DFT results

Crystal & Case & Method & Remark & Maximum possible log10 k∞ at 200 °C, k∞ in s⁻¹ & Maximum possible log10 k∞ at 300 °C, k∞ in s⁻¹ & Maximum possible log10 k∞ at 400 °C, k∞ in s⁻¹ \\
\hline
gas-phase reaction CoCp(C2Me2)(CO) → CoCp(CO) + butyne & C2Me2: 2-butyne, butyne: 2-butyne & a collision-limit estimate on ωB97M(2)//PBE0-D3(BJ) & not checked against measurements; far from the other functionals & -6.6 & -2.1 & 1.1 \\
gas-phase reaction Ru(OAc)3 → Ru(OAc)2 + OAc & - & a collision-limit estimate on ωB97M-V//PBE0-D3(BJ) & not checked against measurements & -16.3 & -10.0 & -5.5 \\
gas-phase reaction SeH(tBu) → SeH + tBu & - & a collision-limit estimate on r2SCAN-D4//PBE0-D3(BJ) & not checked against measurements & -6.5 & -2.2 & 0.8 \\
gas-phase reaction [La(OSiMe3)3]2 → 2 La(OSiMe3)3 & - & a collision-limit estimate on PBE0-D3(BJ) & not checked against measurements & -6.0 & -1.2 & 2.2 \\